{"formula": "Cs₂Se", "sg": "P6₃/mmc", "xc": "PBE+D3(BJ)", "formation energy [eV per atom]": -1.30}